Computed values

CsEuMgF6(0 1 3) surface (Imma, #74) by r²SCAN+rVV10 (remark: may be polar) → surface energy per unit area 0.60 J/m²
CaAlIO6(10-11) surface (P312, #149) by r2SCAN meta-GGA (remark: may be polar) → surface energy per unit area 1.34 J/m²
Nb5MoBiSb (Pmm2), (112) surface by r2SCAN meta-GGA → surface energy per unit area 2.02 J/m²
GdIBr(10-10) surface (P63mc, #186) by r²SCAN+rVV10 → surface energy per unit area 0.54 J/m²
In2SnSe(11-20) surface (R3m, #160) by r²SCAN+rVV10 → surface energy per unit area 0.33 J/m²
Nb3MoMn8Sn4(2 1 0) surface (Pm-3m, #221) by r2SCAN meta-GGA → surface energy per unit area 1.45 J/m²
Co3Se4(0001) surface (P-31m, #162) by r2SCAN meta-GGA → surface energy per unit area 0.46 J/m²
MgBe2H6 (C2/c), (20-1) surface by r2SCAN meta-GGA → surface energy per unit area 0.40 J/m²
Ga2Te3(1 3 0) surface (Imm2, #44) by r2SCAN meta-GGA → surface energy per unit area 0.24 J/m²
ZnHf2O5(1 1 -1) surface (Cc, #9) by r2SCAN meta-GGA → surface energy per unit area 1.19 J/m²
Th3Fe14Be(20-21) surface (P-62m, #189) by r2SCAN meta-GGA → surface energy per unit area 2.02 J/m²
CsK2LiGe4 (Pnma), (001) surface by r2SCAN meta-GGA → surface energy per unit area 0.24 J/m²
CuAl2-type Mn2B(0 0 1) surface by r2SCAN meta-GGA → surface energy per unit area 2.80 J/m²
Li2Fe2Ru2O9(2 0 1) surface (Pbcn, #60) by r2SCAN meta-GGA → surface energy per unit area 1.19 J/m²
Cs2SrCdI6(01-12) surface (R3, #146), alternative termination by r²SCAN+rVV10 → surface energy per unit area 0.20 J/m²
Rb3Hg2(1 1 2) surface (Immm, #71) by r2SCAN meta-GGA (remark: perhaps lowered by a distortion) → surface energy per unit area 0.13 J/m²